Simulation summary

| compound | symmetry | case | functional | mean density of states in a window of roughly ±0.2 eV centred on EF [states/eV per atom] |
|---|---|---|---|---|
| SiC | P63/mmc | (10-10) surface, 12.4 Å film | PBE+D3 | 0.366 |